| Formula | Space group | System | Method | Near-Fermi-level density of states (DOS, window half-width ≈ 0.4 eV) [states/eV per atom] |
|---|---|---|---|---|
| Ca2Pt7GaSi3 | I-4m2 | - | r²SCAN+D3(BJ)-ATM+SOC | 0.269 |
| Ti2WTa2C5 | R3m, No. 160 | neutral titanium-on-tungsten antisite (Ti_W), 40-atom cell | r²SCAN | 0.257 |
| TiMoSe2Te2 | P3m1, No. 156 | bismuth-for-selenium substitution (Bi_Se) (next to 3 Ti), 1 in 8 | r²SCAN+rVV10 | 0.385 |
| TaNb2N3 | Imm2, No. 44 | carbon-for-nitrogen substitution (C_N) (site 4 of 4), 1 in 12 | HSE | 0.205 |
| Ca2NiSn2 | C2/m, No. 12 | - | r²SCAN+rVV10 | 0.501 |
| Cd7SnS2Se6 | P1 | neutral Cd vacancy (site 5 of 7), 32-atom cell | GGA-PBEsol | 0.182 |
| Cr2AlC | R3m | Ti substituting for Cr (site 2 of 2), 1 in 14 | r²SCAN+rVV10 | 0.759 |
| Fe2Si3 | P-3m1, No. 164 | - | MS2 | 0.626 |